{"formula": "NiAl2", "sg": "Fm-3m", "xc": "PET-OMat-S (machine-learned potential)", "cell volume per atom [Å3/atom]": 15}
{"formula": "MnNiInSn", "sg": "F-43m", "xc": "PBE", "cell volume per atom [Å3/atom]": 18}
{"formula": "ZrNb2N3", "sg": "P-62m", "xc": "r2SCAN", "cell volume per atom [Å3/atom]": 11}
{"formula": "AlW2N3", "sg": "Immm", "case": "pressure: 4 GPa", "xc": "PBE", "cell volume per atom [Å3/atom]": 9}